Calculated properties

Compound & Symmetry & Case & Theory & Remark & Result & lab value \\
\hline
NbSSe & P-6m2, #187 & - & GFN1-xTB (tight binding) & - & V/N 17 Å3/atom & - \\
SnSSe & - & sheet, on the lattice of MoSSe & GGA-PBEsol & doubtful & work function φ 5.0 eV & - \\
Zn3CuNi2 & P4/mmm, #123 & under biaxial strain of +2% in the (110) plane & GGA-PBEsol & - & N(E) within ~0.2 eV of EF 0.354 states/eV per atom; strain-induced change in total energy 5.636 meV/atom; mean in-plane normal stress in the tension-positive convention 3.547 GPa & - \\
Zn3PSb & Pmm2, #25 & under biaxial strain of -2.4% in the (001) plane & GGA-PBEsol & - & longest center-to-vertex distance in the Sb coordination polyhedron 2.722 Å; ε⊥ (normal to the (001) plane) 2.483 % & - \\
GaAlSb2 & P-4m2 & -3% biaxial strain in the (001) plane & PET-OMAD-S (machine-learned potential) & - & lowest zone-center optical phonon frequency (negative if imaginary) 54.41 cm-1 & - \\
ordered AuGa1.75Al0.25 & Amm2, #38 & - & PET-OMat-S (machine-learned potential) & without LO-TO splitting & maximum zone-center phonon frequency (no LO-TO splitting) 240 cm-1 & - \\
ordered Cd0.5Zn0.5S0.5Se0.5 & P3m1, #156 & - & LDA & - & directionally averaged hole effective mass (harmonic mean) 0.212 m₀ & - \\
wurtzite BeS & - & - & PBE0@PBE & - & theoretical band gap 5.3 eV & BeS (F-43m): band gap = 5.5 eV \\
HfVO4 & Cmmm & +3% biaxial strain in the (001) plane & r²SCAN & - & magnetic moment per atom 0.2 μB/atom & - \\
NaPO3 & R-3c & -1.5% biaxial strain in the (0001) plane & r²SCAN & - & strain-induced change in total energy 2.059 meV/atom; mean in-plane normal stress in the tension-positive convention -1.438 GPa & - \\
ZrZnK2O4 & F-43m, #216 & - & GGA-PBE & - & V/N 23 Å3/atom & - \\
Pd3Fe2Mn & P2/m, #10 & - & GGA-PBE & - & volumetric mass density 9.435 g/cc; mean NN distance 2.632 Å; a-axis lattice constant 4.620 Å; unit cell dimension b 2.786 Å; length of lattice vector c 6.654 Å; cell angle beta (conventional cell) 92.99 deg & - \\